Calculated properties

At the r2SCAN+D3(BJ) level, a sheet of Hf4S7Se (space group Cm) (1 layer) (remark: doubtful) shows an electron effective mass of 0.46 electron masses. At the DFT-PBEsol level, Tl6Na2TeBr7 (space group Imm2) (small pair separation) shows a lattice constant a of 12.99 Å, a lattice constant b of 18.92 Å, a lattice constant c of 8.786 Å and a shortest distance between the two Te atoms of 2.799 Å. At the DFT-PBEsol level, Ga2GeS (space group I-42d) (remark: doubtful) shows a hole mass (harmonic mean over directions) of 0.157 m_e. According to r2SCAN+D3(BJ), a sheet of MoWSe2Te2 (space group C2/m) (N = 2 layers) has a theoretical smallest direct gap of 1.373 eV. According to DFT (r2SCAN), the neutral point defect v_S (site 1 of 2) in Zr6B2CS3 (space group P-1) (calculated in a cell of 36 atoms) has a mean outward shift of the defect site's first shell of neighbours of 0.015 Å and a largest shift of a host atom of 0.046 Å. At the GAM level, the point defect Cu_Zn in In2ZnTi (space group P4/mmm) (substitution level 1/8) (remark: doubtful: it includes the strain energy of another functional's geometry) shows a substitution energy of -0.11 eV. According to DFT (r2SCAN), Ni6Rh5Co3Pt2 (space group Fmm2) has a formation energy of 0.00 eV per atom. At the hybrid DFT (HSE06) level, As substituting for S in NiRh2S4 (space group I41/amd) (1 in 16) (remark: doubtful: it includes the strain energy of another functional's geometry) shows a substitution energy of 0.61 eV.